Calculated properties

We ran HSE on an O atom (bonded to 1 Ga at 1.89 Å, 1 Zn at 1.99 Å and 1 Hf at 2.10 Å; 0.7 Å into the amorphous InGa3Zn2O8 from the interface) in a stack of a-HfO2-coated a-InGa3Zn2O8 (remark: one small model of the interface) and found that its intrinsic-atomic-orbital (IAO) charge of O (ground state) is -0.94 e.

We ran HSE06-D3(BJ)//r2SCAN+rVV10 on bis(ethylcyclopentadienyl)ruthenium adsorbed on a full inhibitor layer of (dimethylamino)trimethylsilane (bound by SiMe3(NMe2) + H* → SiC3H9* + C2H7N; 3.9 per nm²), less one molecule per cell, on amorphous Ta2O5 with 4.7 OH per nm² (1.27 nm² cell) (remark: not checked against measurements; crowded by its periodic images; one patch of a glass that a learned potential made; the slab has a lower form) and found that its molecular adsorption energy (negative if bound) is -0.80 eV.

We ran HSE06-D3//r2SCAN+rVV10 on SiH2I2/a-Si3N4 (4.3 NH2 nm⁻², 4.3 NH nm⁻²) (0.86 intact molecules per nm²) (remark: not checked against measurements; partly dissociated, with a bond stretched by over 18%; one small patch, and a learned potential made the glass; the surface is metastable, as it has a lower form) and found that its adsorption energy (negative if bound) is -1.35 eV.

We ran RPBE on C at the Rh(111)/TiN(111) coincidence interface with Ti-terminated TiN (Γ = 1/1.00 atoms/nm², 16:13 interface supercell, twisted by 13.9°, TiN lattice strained -0.4% and -0.4%) (remark: the same calculation in r2SCAN missed its lab check; an idealized interface, with no sites tried inside the TiN; the conductor would break within itself first) and found that its Rice-Wang change in the work of separation per solute atom (negative if embrittling) (solute on the TiN fracture surface) is -0.19 eV.

We ran scalar-relativistic MP2 on the Co + Nb system (two neutral atoms in free space) (lowest-energy spin-unrestricted solution found) (remark: unlike r2SCAN's) and found that its net number of unpaired spins (1.1 Å apart) is 2.

We ran B2GP-PLYP-D3(BJ)//ωB97X-D3(BJ) on gaseous ZrF2(NH2) (name: amidodifluorozirconium) (remark: not checked against measurements) and found that its vertical ionization energy is 7.22 eV, its adiabatic ionization energy is 7.08 eV, its vertical electron affinity is 0.59 eV, its adiabatic electron affinity is 0.65 eV and its anion vertical detachment energy is 0.65 eV.

When the reaction Si-Si + HF → Si-F + H-Si of one molecule with one Si-Si bond in a-Si:H with 10 at.% H (H12Si108 model) (Si bonded to 4 Si is attacked and Si bonded to 4 Si leaves, its back bonds at 102°, 114° and 118° to the one 2.45 Å bond chosen for a low TS) is calculated with PBE0-D3(BJ) on r2SCAN+rVV10 geometries (remark: not checked against measurements; a learned potential made the glass; some cells of the glass have a lower form), the energy of the molecule beside the bond before it reacts (relative to the free gas and the empty glass) is -0.16 eV.

We ran HSE06 on r2SCAN geometries on an O atom (of a hydroxyl; neighbours Ga at 1.88 Å (which has 5 O), In at 2.42 Å (5 O); H at 0.972 Å; 0.97 Å from the defect) at interstitial H (charge -1; as a hydroxyl; nearest metals Ga at 2.4 Å, In at 2.8 Å, In at 2.9 Å, In at 3.1 Å and Ga at 3.1 Å) in a-InGaZnO (In:Ga:Zn = 3:2:1) (remark: such values missed their lab check; a learned potential made the glass; metals trap two of the electrons, and in HSE06 such forms are almost never as stable as charge +1; includes a lasting rearrangement of the glass) and found that its quadrupole coupling C_Q of ¹⁷O is -6.44 MHz and its field-gradient asymmetry η is 0.81.

When dissociative electron attachment to gas-phase PtOBr yielding PtO⁻ + Br is calculated with r2SCAN-D4//ωB97X-D3(BJ) (remark: not checked against measurements; a ground state's spin is unsure), the thermochemical threshold energy at 0 K is 0.96 eV.

We ran transition-state theory on rev-vdW-DF2//r2SCAN+rVV10 on the reaction Hf(NMe2)4 → Hf(NMe2)3* + NMe2* (Hf(NMe2)4 = tetrakis(dimethylamido)hafnium) at a full inhibitor layer of bis(dimethylamino)dimethylsilane (bound by SiMe2(NMe2)2 → SiC6H17N2* + ½ H2; 0.7 per nm²) on pristine Co(0001) (surface cell area 1.47 nm², p = 10 Pa) (remark: not checked against measurements; an unconfirmed saddle; the inhibitors move aside, over an unknown barrier; the product can fall back, so it assumes a further step that takes 1 s; with estimated vibrations) and found that its log10 of the net rate per site in s⁻¹, ignoring competing reactions (150 °C) is 3.5, its log10 of the net rate per site in s⁻¹, ignoring competing reactions (250 °C) is -0.5 and its log10 of the net rate per site in s⁻¹, ignoring competing reactions (350 °C) is -3.3.

We ran HSE on oxygen vacancy (V_O) close to the interface between amorphous HfO2 and amorphous InGaZn4O7 (0.1 Å from interface 2 in a-InGaZn4O7, coordinated by 2 Hf and 1 Zn, E_F at the a-InGaZn4O7 VBM, chemical potential referenced to O2 molecules) (remark: one site in one model; a lower structure may be missing; not checked against measurements) and found that its formation energy (charge +2) is -2.24 eV.

We ran rev-vdW-DF2 on the SiCl* + H* -> HCl* + Si* step on the Mo(110) slab (remark: not checked against measurements) and found that its reaction energy (each species adsorbed separately) is 1.63 eV.

We ran PBEsol ΔSCF on r2SCAN+rVV10 geometries on a Hf atom (in C9H24HfN3; bonded to 3 N, and to 2 N of the surface) of the adsorbed product of the step N-H* + Hf(NEtMe)4 → N-Hf(NEtMe)3* + HNEtMe on α-cristobalite SiO2(101) with 4.9 NH2 per nm² (coverage 0.61 per nm²) (remark: not checked against measurements; one of several forms of this termination; the surface is metastable, as it has a lower form; the product may have lower forms; less sure for a transition metal in a compound) and found that its core-level Hf 4f7/2 binding-energy shift (relative to Hf bonded to 4 N in gaseous Hf(NEtMe)4) is -0.54 eV.

When In–N bond cleavage in In(OH)2(H2O)-NH2 (a cluster model of InN) by OH⁻ in aqueous solution (hydrolytic pathway, 1 M etchant, 3 added explicit waters) is calculated with B3LYP-D4/C-PCM (remark: this method missed its lab check; the metal has fewer neighbors than in many solids, so may react far more easily than its film; the metal may hold too few waters; ωB97M-V's barriers on metals are below measured ones), the Gibbs energy rise at 25 °C (between the two points that set ωB97M-V's barrier) is 26.7 kJ/mol.

We ran rev-vdW-DF2 on Sn_Ni in δ-Ni2Si(100) (Ni-terminated, 3.8 Å below the surface) (b < a < c setting, Sn relaxes off-site) (remark: this method missed its lab check on pure metals; the clean slab may be magnetic; a host atom moved far off its site) and found that its substitution energy (Sn taken from solid α-Sn, Ni returned to ferromagnetic solid Ni) is 2.43 eV.

We ran rev-vdW-DF2 on the reaction C2H2* → 2 CH* on Ir(111) precovered with 3.9 C per nm² (1.03 nm² cell) (remark: not checked against measurements; the search may have missed a lower arrangement of the layer) and found that its reaction energy (each species adsorbed separately) is -0.20 eV.